InGaZnO4 in the amorphous phase, H atom (neighbours In at 1.78 Å (which has 4 O), In at 2.06 Å (5 O); nearest O at 2.45 and 2.71 Å) at an O vacancy holding two H (charge +2; as one H on metal and a hydroxyl; the missing O was bonded to 3 In; nearest metals In at 2.0 Å, In at 2.1 Å, In at 2.3 Å, Zn at 3.1 Å and In at 3.2 Å) by LAK on r2SCAN geometries (remark: such values missed their lab check, which had only other elements; a learned potential made the glass) → ²H quadrupole coupling constant C_Q 0.064 MHz, EFG asymmetry parameter η 0.19